We ran ωB97M-V/SMD//B3LYP-D4 with no outer waters on the aqueous [TiCl<sub>4</sub>(OH)(H<sub>2</sub>O)]²⁻ ion (octahedral, S = 1/2) and found that its q<sub>IAO</sub>(Ti) is 1.12 e, its average IAO charge per Cl ligand is -0.68 e, its IAO fragment charge of coordinated H2O is 0.10 e, its hydroxo ligand charge q(OH) from IAO population analysis is -0.49 e, its net atomic charge of the most positive H from IAO population analysis is 0.415 e and its Ti spin population is 0.97.